Calculated properties

Within r²SCAN, Ge1 Mg2 O4 in I4̄2d is found to have a wavenumber of the lowest-lying optical phonon at the Brillouin zone centre (negative if imaginary) of 111.4 cm⁻¹.
Within PET-OMAD-S (machine-learned potential), As4 B1 In5 Sb2 in P3m1 is found to have a wavenumber of the lowest-lying optical phonon at the Brillouin zone centre (negative if imaginary) of 22.79 cm⁻¹.
Cd1 Pr1 Rb1 Se3 in Cmcm was studied in MACE-MPA-0 (machine-learned potential), where its wavenumber of the lowest-lying optical phonon at the Brillouin zone centre (negative if imaginary) equals 28.19 cm⁻¹.
Al3 Co2 Pd1 Zr3 in P6̄2m was studied in PET-OMat-S (machine-learned potential), where its wavenumber of the lowest-lying optical phonon at the Brillouin zone centre (negative if imaginary) equals 116.8 cm⁻¹.
Within LDA, Ga1 In1 Sb2 in R3̄m is found to have a wavenumber of the lowest-lying optical phonon at the Brillouin zone centre (negative if imaginary) of 67.39 cm⁻¹.
Within rVV10, F3 Kr1 in P2₁/c (under 1 GPa) is found to have a wavenumber of the lowest-lying optical phonon at the Brillouin zone centre (negative if imaginary) of 37.85 cm⁻¹.
Ag1 V1 Zr2 in P4/mmm was studied in N12, where its wavenumber of the lowest-lying optical phonon at the Brillouin zone centre (negative if imaginary) equals 116.8 cm⁻¹.
Mo1 Nb2 Ta1 W4 in R3̄m was studied in HSE06, where its wavenumber of the lowest-lying optical phonon at the Brillouin zone centre (negative if imaginary) equals 129.9 cm⁻¹.
As1 C2 In1 V4 in P6̄m2 was studied in PBEsol, where its wavenumber of the lowest-lying optical phonon at the Brillouin zone centre (negative if imaginary) equals 79.56 cm⁻¹.
Within PBEsol, Mo4Co2NiRu in Pmm2 is found to have a wavenumber of the lowest-lying optical phonon at the Brillouin zone centre (negative if imaginary) of 38.99 cm⁻¹.
Hg3 S5 Zn2 in R3m was studied in Stillinger-Weber (force field), where its wavenumber of the lowest-lying optical phonon at the Brillouin zone centre (negative if imaginary) equals 34.23 cm⁻¹.
Fe1 Pt5 in Cmmm was studied in PET-OMat-S (machine-learned potential), where its wavenumber of the lowest-lying optical phonon at the Brillouin zone centre (negative if imaginary) equals 89.33 cm⁻¹.
Fe1 Mn3 Ni4 in P4/mmm was studied in PET-OMat-S (machine-learned potential), where its wavenumber of the lowest-lying optical phonon at the Brillouin zone centre (negative if imaginary) equals 88.35 cm⁻¹.
Within r²SCAN, Al1 Ir1 Y1 in P6̄2m is found to have a wavenumber of the lowest-lying optical phonon at the Brillouin zone centre (negative if imaginary) of 79.25 cm⁻¹.
Within r²SCAN, rorisite (CaFCl) in P4/nmm (+2.4% biaxial strain in the (001) plane, other dimensions held) is found to have a wavenumber of the lowest-lying optical phonon at the Brillouin zone centre (negative if imaginary) of 120.0 cm⁻¹.
Within PET-OMAD-S (machine-learned potential), MgPd6In in P4/mmm is found to have a wavenumber of the lowest-lying optical phonon at the Brillouin zone centre (negative if imaginary) of 91.06 cm⁻¹.